Calculated properties

compound & case & method & remark & result \\
\hline
HF2⁻-mediated Zr–O bond breaking with NH4⁺ participation in the ZrO2 model compound Zr(OH)3-OZr(OH)3 in water & pathway via initial coordination of the entering group to the metal, an alternative to the lowest one located, 3 additional explicit waters, preassembled etchant at 1 mol/L & r2SCAN-D4/SMD//B3LYP-D4 & this method missed its lab check; the metal has fewer neighbors than in many solids, so may react far more easily than its film; the metal may hold too few waters; ωB97M-V's barriers on metals are below measured ones; forms with a further bridge, which can be much lower, were left out & ΔG‡ at 25 °C (maximum rise in G from the reactants or any prior minimum) 43.6 kJ/mol \\
HF-mediated Al–P bond scission in the AlP model cluster Al(OH)2(H2O)-PH2 in water & 3 additional explicit water molecules, 1 M etchant, pathway in which the metal first binds the incoming group & PBE0-D3(BJ)/SMD//B3LYP-D4 & this method missed its lab check; the metal has fewer neighbors than in many solids, so may react far more easily than its film; the metal may hold too few waters; ωB97M-V's barriers on metals are below measured ones & ΔG‡ at 25 °C (maximum rise in G from the reactants or any prior minimum) 41.6 kJ/mol; log10 of the per-bond transition state theory rate in s⁻¹ at 25 °C in 1 M etchant 5.5 \\
breaking by HF in the presence of H3O⁺, in water, of the Si-Si bond of an edge SiHF-Si on a ten-atom silicon cage capped with H (a (100)-face cluster model of silicon) & 1 M pre-complexed etchant, +3 explicit H2O, associative route & PBE0-D3(BJ)/SMD//B3LYP-D4 & this method missed its lab check; B3LYP-D4 and ωB97M-V disagree, so the saddle may be misplaced & ΔG‡ at 25 °C (maximum rise in G from the reactants or any prior minimum) 108.7 kJ/mol; per-bond log10 TST rate (rate in s⁻¹) for 1 M preassociated etchant at T = 25 °C -6.2 \\
wet-etch step in which aqueous HF2⁻ breaks the Mo-O bond of the MoO3 cluster model MoO2(OH)-OMoO2OH & 3 additional explicit water molecules, 1 M etchant, pathway in which the metal first binds the incoming group & ωB97M-V/C-PCM//B3LYP-D4 & this method missed its lab check; a lower path may exist; the metal has fewer neighbors than in many solids, so may react far more easily than its film; the metal may hold too few waters; ωB97M-V's barriers on metals are below measured ones; forms with a further bridge, which can be much lower, were left out & ΔG‡ at 25 °C (maximum rise in G from the reactants or any prior minimum) 45.5 kJ/mol; log10 of the per-bond transition state theory rate in s⁻¹ at 25 °C in 1 M etchant 4.8 \\
wet-etch reaction in which aqueous HF2⁻ breaks the Si-Si bond of silicon modeled as a SiH(SiH3)2-SiH3 cluster & 1 explicit waters added, 1 mol/L etchant, associative (A) path, not the lowest-lying path found & PBE0-D3(BJ)/SMD//B3LYP-D4 & this method missed its lab check; with so few waters the barrier may be far off & ΔG‡ at 25 °C (maximum rise in G from the reactants or any prior minimum) 125.7 kJ/mol \\
aqueous silicon–hydrogen bond oxidation in the SiH(GeH3)2–H cluster model of SiGe with H2SO5 as the oxidant & 3 additional explicit water molecules, 1 M preassociated etchant, single-step oxidation & ωB97M-V/SMD//B3LYP-D4 & this method missed its lab check; B3LYP-D4 and ωB97M-V disagree, so the saddle may be misplaced; probably too high, as this functional overestimates saddles with a long O-O bond & ΔG‡ at 25 °C (maximum rise in G from the reactants or any prior minimum) 139.3 kJ/mol; per-bond log10 TST rate (rate in s⁻¹) for 1 M preassociated etchant at T = 25 °C -11.6 \\
Zr-N scission by OH⁻ at an oxidized Zr nitride surface (aqueous, cluster model ZrF3-NH2) & 3 additional explicit water molecules, 1 M etchant, hydrolysis & r2SCAN-D4/SMD//B3LYP-D4 & this method missed its lab check; the metal has fewer neighbors than in many solids, so may react far more easily than its film; the metal may hold too few waters; ωB97M-V's barriers on metals are below measured ones & ΔG‡ at 25 °C (maximum rise in G from the reactants or any prior minimum) 43.0 kJ/mol; log10 of the per-bond transition state theory rate in s⁻¹ at 25 °C in 1 M etchant 5.3 \\
aqueous-phase, H2PO4⁻-mediated Si–N hydrolysis of the SiN_x cluster model SiF3-N(SiH3)2 & with 3 extra explicit water molecules and 1 M etchant, via an associative route & LC-ωPBE-D3(BJ)/SMD//B3LYP-D4 & this method missed its lab check; another of the molecules may react from a side branch more easily; another path, with a much lower barrier, may be taken instead; ωB97M-V's Si-N barriers are far below those from measured etch rates & ΔG‡ at 25 °C (maximum rise in G from the reactants or any prior minimum) 45.0 kJ/mol; log10 of the per-bond transition state theory rate in s⁻¹ at 25 °C in 1 M etchant 4.9 \\
aqueous oxidation of the Si-Si bond of SiH(NH2)2-SiH3 (a cluster model of silicon-rich nitride) by HO2⁻ & alternative path (not the lowest found) via multi-step oxidation, 3 extra explicit waters, 1 M etchant & PBE0-D3(BJ)/SMD//B3LYP-D4 & this method missed its lab check & ΔG‡ at 25 °C (maximum rise in G from the reactants or any prior minimum) 37.5 kJ/mol \\
Al(OH)2(H2O)-OSi(OH)3 + H2PO4⁻ reaction in water (Al–O bond breaking, Al silicate cluster model) & alternative path (not the lowest found) with the incoming ligand adding to the metal first, 3 extra explicit waters, 1 M etchant & r2SCAN-D4/SMD//B3LYP-D4 & this method missed its lab check; the metal has fewer neighbors than in many solids, so may react far more easily than its film; the metal may hold too few waters; ωB97M-V's barriers on metals are below measured ones; forms with a further bridge, which can be much lower, were left out & ΔG‡ at 25 °C (maximum rise in G from the reactants or any prior minimum) 44.0 kJ/mol \\
aqueous-phase hydrolysis of the Si-O linkage by water in the Si(OSiH3)F2-OSiH3 cluster representing SiO2 & alternative associative route rather than the lowest found, in neat water with 4 additional explicit waters & r2SCAN-D4/SMD//B3LYP-D4 & this method missed its lab check & ΔG‡ at 25 °C (maximum rise in G from the reactants or any prior minimum) 43.0 kJ/mol \\
the aqueous cleavage of the Si-H bond of SiH(SiH3)(OH)-H (a cluster model of silicon) by water & 3 further explicit waters, in pure water, associative path & PBE0-D3(BJ)/SMD//B3LYP-D4 & this method missed its lab check & ΔG‡ at 25 °C (maximum rise in G from the reactants or any prior minimum) 90.9 kJ/mol; log10 k (Eyring, per bond, k in s⁻¹, 25 °C, pure water) -3.1 \\
aqueous cleavage of the Ti-N bond of Ti(OOH)(OH)2-NHTi(OH)3 (a cluster model of titanium nitride in peroxide) by HF with H3O⁺ & 3 additional explicit water molecules, 1 M preassociated etchant, incoming ligand binds to the metal first & ωB97M-V/C-PCM//B3LYP-D4 & this method missed its lab check; the metal has fewer neighbors than in many solids, so may react far more easily than its film; the metal may hold too few waters; ωB97M-V's barriers on metals are below measured ones; forms with a further bridge, which can be much lower, were left out & ΔG‡ at 25 °C (maximum rise in G from the reactants or any prior minimum) 32.7 kJ/mol; per-bond log10 TST rate (rate in s⁻¹) for 1 M preassociated etchant at T = 25 °C 7.1 \\
acid-hydrolytic rupture of the Si–N linkage of SiF3-N(SiH3)2 (a molecular model of silicon nitride) by H3O⁺ in aqueous media & associative path, 1 extra explicit water, 1 M etchant & ωB97M-V/C-PCM//B3LYP-D4 & this method missed its lab check; with so few waters the barrier may be far off; ωB97M-V's Si-N barriers are far below those from measured etch rates & ΔG‡ at 25 °C (maximum rise in G from the reactants or any prior minimum) 101.6 kJ/mol; log10 of the per-bond transition state theory rate in s⁻¹ at 25 °C in 1 M etchant -5.0 \\
HF2⁻-mediated Ge–Si bond breaking with NH4⁺ participation in the SiGe model compound GeH(SiH3)(OH)-SiH3 in water & 3 extra explicit H2O, preassociated etchant at 1 mol/L, alternative to the lowest path found, direct route, no adduct & PBE0-D3(BJ)/SMD//B3LYP-D4 & this method missed its lab check; ωB97M-V's barriers for Ge and SiGe are far above those from measured etch rates & ΔG‡ at 25 °C (maximum rise in G from the reactants or any prior minimum) 149.7 kJ/mol \\
the aqueous oxidation of the Si-H bond of Si(OH)3-H by H2O2 with HCl & 3 further explicit waters, etchant at 1 mol/L, its parts already together, an alternative to the lowest path found, multistep oxidation & ωB97M-V/SMD//B3LYP-D4 & this method missed its lab check & ΔG‡ at 25 °C (maximum rise in G from the reactants or any prior minimum) 114.4 kJ/mol \\
aqueous Al–P oxidation reaction between H2O2 and the AlCl2(H2O)–PH2 molecular cluster model of AlP & 3 additional explicit water molecules, 1 M etchant, stepwise oxidation & r2SCAN-D4/SMD//B3LYP-D4 & this method missed its lab check; the metal has fewer neighbors than in many solids, so may react far more easily than its film; the metal may hold too few waters; ωB97M-V's barriers on metals are below measured ones & ΔG‡ at 25 °C (maximum rise in G from the reactants or any prior minimum) 35.0 kJ/mol; log10 of the per-bond transition state theory rate in s⁻¹ at 25 °C in 1 M etchant 6.7 \\
aqueous oxidation of the Si-Si bond of Si(NH2)3-SiH3 (a cluster model of silicon-rich nitride) by H2O2 & 3 additional explicit water molecules, 1 M etchant, stepwise oxidation & PBE0-D3(BJ)/SMD//B3LYP-D4 & this method missed its lab check & ΔG‡ at 25 °C (maximum rise in G from the reactants or any prior minimum) 46.9 kJ/mol; log10 of the per-bond transition state theory rate in s⁻¹ at 25 °C in 1 M etchant 4.6 \\
the aqueous cleavage of the Si-O bond of Si(OH)3-OB(OH)2 (a cluster model of borosilicate glass) by HF2⁻ with NH4⁺ & 3 further explicit waters, etchant at 1 mol/L, its parts already together, associative path & PBE0-D3(BJ)/SMD//B3LYP-D4 & this method missed its lab check & ΔG‡ at 25 °C (maximum rise in G from the reactants or any prior minimum) 40.3 kJ/mol; per-bond log10 TST rate (rate in s⁻¹) for 1 M preassociated etchant at T = 25 °C 5.7 \\
aqueous cleavage of the Si-Si bond of Si(OH)-Si at a corner of a ten-atom cage cut from silicon and capped with H, as on a (111) face (a cluster model of silicon) by water (helped by H3PO4) & with 3 extra explicit water molecules and 1 M etchant, via an associative route & r2SCAN-D4/SMD//B3LYP-D4 & this method missed its lab check & ΔG‡ at 25 °C (maximum rise in G from the reactants or any prior minimum) 94.2 kJ/mol; log10 of the per-bond transition state theory rate in s⁻¹ at 25 °C in 1 M etchant -3.7 \\
the aqueous cleavage of the Si-Si bond of SiH3-SiH3 (a cluster model of silicon) by HF & no further explicit waters, etchant at 1 mol/L, direct path with no adduct & DLPNO-CCSD(T)/CBS//B3LYP-D4 plus ωB97M-V/SMD solvation & this method missed its lab check & ΔG‡ at 25 °C (maximum rise in G from the reactants or any prior minimum) 200.9 kJ/mol; log10 of the per-bond transition state theory rate in s⁻¹ at 25 °C in 1 M etchant -22.4 \\
the aqueous cleavage of the Si-O bond of Si(OH)2F-OSiH3 (a cluster model of SiO2) by OH⁻ & 4 further explicit waters, etchant at 1 mol/L, associative path & ωB97M-V/SMD//B3LYP-D4 & this method missed its lab check & ΔG‡ at 25 °C (maximum rise in G from the reactants or any prior minimum) 60.3 kJ/mol; log10 of the per-bond transition state theory rate in s⁻¹ at 25 °C in 1 M etchant 2.2; decimal logarithm of the second-order Eyring rate coefficient per bond in dm³ mol⁻¹ s⁻¹ at 25 °C and infinite dilution 8.2 \\
the aqueous cleavage of the Sc-O bond of Sc(OH)2(H2O)-OSi(OH)3 (a cluster model of a silicate of Sc) by HF2⁻ & 3 further explicit waters, etchant at 1 mol/L, a path on which the metal first binds the new group & PBE0-D3(BJ)/SMD//B3LYP-D4 & this method missed its lab check; the metal has fewer neighbors than in many solids, so may react far more easily than its film; the metal may hold too few waters; ωB97M-V's barriers on metals are below measured ones; forms with a further bridge, which can be much lower, were left out & ΔG‡ at 25 °C (maximum rise in G from the reactants or any prior minimum) 38.2 kJ/mol; log10 of the per-bond transition state theory rate in s⁻¹ at 25 °C in 1 M etchant 6.1 \\
reaction of the F⁻ anion with YCl2(H2O)–OY(OH)2(H2O) (model compound for Y2O3) that cleaves the Y–O linkage in water & alternative path (not the lowest found) with the incoming ligand adding to the metal first, 3 extra explicit waters, 1 M etchant & PBE0-D3(BJ)/SMD//B3LYP-D4 & this method missed its lab check; the metal has fewer neighbors than in many solids, so may react far more easily than its film; the metal may hold too few waters; ωB97M-V's barriers on metals are below measured ones; forms with a further bridge, which can be much lower, were left out & ΔG‡ at 25 °C (maximum rise in G from the reactants or any prior minimum) 49.2 kJ/mol \\
hydrolysis of the Si–O bond of Si(OH)F2-OH in aqueous solution & model with 3 extra explicit waters, reacting associatively in pure water & ωB97M-V/C-PCM//B3LYP-D4 & this method missed its lab check & ΔG‡ at 25 °C (maximum rise in G from the reactants or any prior minimum) 38.6 kJ/mol; log10 k (Eyring, per bond, k in s⁻¹, 25 °C, pure water) 6.0 \\
HF2⁻-mediated Si–O bond breaking with NH4⁺ participation in the SiO2 model compound Si(OSiH3)2(OH)-OH in water & 1 M pre-complexed etchant, +3 explicit H2O, associative route & PBE0-D3(BJ)/SMD//B3LYP-D4 & this method missed its lab check & ΔG‡ at 25 °C (maximum rise in G from the reactants or any prior minimum) 57.4 kJ/mol; per-bond log10 TST rate (rate in s⁻¹) for 1 M preassociated etchant at T = 25 °C 2.7 \\
aqueous-phase hydrolysis of the Si-O linkage by water in the SiF3-OSi(OH)3 cluster representing SiO2 & alternative associative route rather than the lowest found, in neat water with 6 additional explicit waters & ωB97M-V/C-PCM//B3LYP-D4 & this method missed its lab check; rough, as a constrained structure stands in for a saddle & ΔG‡ at 25 °C (maximum rise in G from the reactants or any prior minimum) 26.1 kJ/mol \\
the aqueous cleavage of the Ge-Si bond of GeH2(SiH3)-SiH3 (a cluster model of SiGe) by OH⁻ & 4 further explicit waters, etchant at 1 mol/L, direct path with no adduct & r2SCAN-D4/SMD//B3LYP-D4 & this method missed its lab check; ωB97M-V's barriers for Ge and SiGe are far above those from measured etch rates & ΔG‡ at 25 °C (maximum rise in G from the reactants or any prior minimum) 126.5 kJ/mol; log10 of the per-bond transition state theory rate in s⁻¹ at 25 °C in 1 M etchant -9.4 \\
cleavage of the Si–H bond in SiH(SiH3)F-H (Si cluster model) by aqueous OH⁻ & with 3 extra explicit water molecules and 1 M etchant, via an associative route & LC-ωPBE-D3(BJ)/SMD//B3LYP-D4 & this method missed its lab check; another path, with a much lower barrier, may be taken instead; rough, as its top isn't a saddle & ΔG‡ at 25 °C (maximum rise in G from the reactants or any prior minimum) 43.0 kJ/mol; log10 of the per-bond transition state theory rate in s⁻¹ at 25 °C in 1 M etchant 5.3 \\
aqueous cleavage of the Si-Si bond of SiHF-Si on an edge of a ten-atom silicon cage capped with H, as on a (100) face (a cluster model of silicon), by F⁻ with NH4⁺ & 3 extra explicit H2O, [preassociated etchant] = 1 M, associative alternative to the lowest-energy path found & ωB97M-V/SMD//B3LYP-D4 & this method missed its lab check; rough, as a constrained structure stands in for a saddle & ΔG‡ at 25 °C (maximum rise in G from the reactants or any prior minimum) 60.3 kJ/mol \\
the aqueous oxidation of the Si-As bond of SiH2(OH)-AsH2 (a cluster model of arsenic-doped silicon) by H2O2 with HF & 3 further explicit waters, etchant at 1 mol/L, its parts already together, multistep oxidation & LC-ωPBE-D3(BJ)/SMD//B3LYP-D4 & this method missed its lab check & ΔG‡ at 25 °C (maximum rise in G from the reactants or any prior minimum) 94.0 kJ/mol; per-bond log10 TST rate (rate in s⁻¹) for 1 M preassociated etchant at T = 25 °C -3.7 \\
Si-Si scission by F⁻(aq) (Si model cluster: Si(SiH3)F2-SiH3) & associative path, 1 extra explicit water, 1 M etchant & ωB97M-V/SMD//B3LYP-D4 & this method missed its lab check; rough, as its top isn't a saddle; with so few waters the barrier may be far off & ΔG‡ at 25 °C (maximum rise in G from the reactants or any prior minimum) 62.8 kJ/mol; log10 of the per-bond transition state theory rate in s⁻¹ at 25 °C in 1 M etchant 1.8 \\